crystal  case  method  on-site force constant of P (in any direction) [eV/Å²]
c-BN  B-site P, q = +2  HSE06  58.2